DFT results

Q: What does harmonic transition-state theory on RPBE//rev-vdW-DF2 give for the surface reaction SiH4_ad → SiH3_ad + H_ad on Si-terminated NiSi2(111) in the presence of 9.5 coadsorbed Cl per nm² (A = 1.15 nm²) (remark: the surface itself rearranges; the layer rearranges into a higher form than its reference, and a lower one may exist)?
A: The log10 of the rate constant of the forward reaction in s⁻¹ at 200 °C is -15.0, the log10 of the rate constant of the forward reaction in s⁻¹ at 300 °C is -10.6, the log10 of the rate constant of the forward reaction in s⁻¹ at 400 °C is -7.5, the log10 of the site-normalized backward rate constant in s⁻¹ at unit coverages, 300 °C is 5.0 and the log10 of the reactive sticking probability at 300 °C, assuming no blocking by the layer is -24.7.

Q: What does harmonic transition-state theory on r2SCAN+rVV10//rev-vdW-DF2 give for the reaction Ru(Me-amd)2(CO)2* → Ru(Me-amd)2(CO)* + CO* on Ru(0001) precovered with 4.4 C2H5 per nm² (1.59 nm² cell, Me-amd: N,N'-dimethylacetamidinate) (remark: the same calculation in rev-vdW-DF2 missed its lab check on clean surfaces' barriers; the layer rearranges into a higher form than its reference, and a lower one may exist; the barrier may be too high, as the path starts above the reactants' lowest state; the search may have missed a lower arrangement of the layer; may be too fast, as any rise to the separated fragments isn't counted)?
A: The log10 of the rate constant of the forward reaction in s⁻¹ at 200 °C is 6.6, the log10 of the rate constant of the forward reaction in s⁻¹ at 300 °C is 7.7 and the log10 of the rate constant of the forward reaction in s⁻¹ at 400 °C is 8.5.

Task: estimate the harmonic transition-state theory on optB88-vdW//rev-vdW-DF2 result for the elementary step SiH2I2* → SiHI2* + H* on the Si termination of tetragonal WSi2(112) at 14.5 nm⁻² F precoverage (A = 1.24 nm²) (remark: the same calculation in rev-vdW-DF2 missed its lab check on clean surfaces' barriers; the surface itself rearranges; the layer rearranges into a lower form than its reference; the layer has a lower arrangement that the search missed; counts from the reactant's rearranged layer; may include a further rebuilding of the surface; only an estimate, as no saddle converged).
Answer: log10 of the rate constant of the forward reaction in s⁻¹ at 200 °C -3.5, log10 of the rate constant of the forward reaction in s⁻¹ at 300 °C -0.6 and log10 of the rate constant of the forward reaction in s⁻¹ at 400 °C 1.4

Task: estimate the harmonic transition-state theory on rev-vdW-DF2 result for the reaction Si3H8* → SiH3SiH2* + SiH3* on Si-terminated CoSi2(111) precovered with 0.7 iPr-dad per nm² (1.49 nm² cell, iPr-dad: 1,4-diisopropyl-1,4-diazabutadiene) (remark: this method missed its lab check on clean surfaces' barriers).
Answer: log10 of the rate constant of the forward reaction in s⁻¹ at 200 °C 3.4, log10 of the rate constant of the forward reaction in s⁻¹ at 300 °C 4.8, log10 of the rate constant of the forward reaction in s⁻¹ at 400 °C 5.9, log10 of the site-normalized backward rate constant in s⁻¹ at unit coverages, 300 °C -7.7 and log10 of the reactive sticking probability at 300 °C, assuming no blocking by the layer -6.1

Q: What does harmonic transition-state theory on rev-vdW-DF2 give for the reaction Ir(C2H4)2(acac)* → Ir(C2H4)2* + acac* on Ir(111) precovered with 7.4 Si per nm² (1.61 nm² cell, acac: acetylacetonate) (remark: this method missed its lab check on clean surfaces' barriers; may be too fast, as any rise to the separated fragments isn't counted)?
A: The log10 of the rate constant of the forward reaction in s⁻¹ at 200 °C is 9.5, the log10 of the rate constant of the forward reaction in s⁻¹ at 300 °C is 10.0, the log10 of the rate constant of the forward reaction in s⁻¹ at 400 °C is 10.4 and the log10 of the reactive sticking coefficient at 300 °C is 0.0.

Q: What does harmonic transition-state theory on RPBE//rev-vdW-DF2 give for the reaction CH2C(O)CHCO* + O* → CHC(O)CHCO* + OH* on Rh(100)?
A: The log₁₀(k_1/s⁻¹), forward step, per site with θ = 1 for each adsorbed reactant, T = 200 °C is -0.1, the log₁₀(k_1/s⁻¹), forward step, per site with θ = 1 for each adsorbed reactant, T = 300 °C is 2.1, the log₁₀(k_1/s⁻¹), forward step, per site with θ = 1 for each adsorbed reactant, T = 400 °C is 3.7 and the log10 of the site-normalized backward rate constant in s⁻¹ at unit coverages, 300 °C is 3.5.

Q: What does harmonic transition-state theory on RPBE//rev-vdW-DF2 give for the reaction Pt(CH3)2(CO)2* → Pt(CH2)(CH3)(CO)2* + H* on Si-terminated PtSi(011) (axes b < a < c) precovered with 2.5 H per nm² (1.58 nm² cell) (remark: it may split as it lands; may be too fast, as any rise to the separated fragments isn't counted)?
A: The log10 of the rate constant of the forward reaction in s⁻¹ at 200 °C is -1.9, the log10 of the rate constant of the forward reaction in s⁻¹ at 300 °C is 0.6 and the log10 of the rate constant of the forward reaction in s⁻¹ at 400 °C is 2.4.

Q: What does harmonic transition-state theory on rev-vdW-DF2 give for the decomposition Mo((CH3)3CN)2(N(CH3)2)2(a) → Mo((CH3)3CN)(N(CH3)2)2(a) + (CH3)3CN(a) on pre-covered Mo(321), 5.4 CO nm⁻² (A = 1.67 nm²) (remark: this method missed its lab check on clean surfaces' barriers; the barrier may be far too high, as the path may not begin at the reactant's lowest pose; the layer rearranges into a higher form than its reference, and a lower one may exist; may be too fast, as any rise to the separated fragments isn't counted)?
A: The log10 of the rate constant of the forward reaction in s⁻¹ at 200 °C is 5.7, the log10 of the rate constant of the forward reaction in s⁻¹ at 300 °C is 6.6, the log10 of the rate constant of the forward reaction in s⁻¹ at 400 °C is 7.3 and the log10 of the reactive sticking probability at 300 °C, assuming no blocking by the layer is 0.0.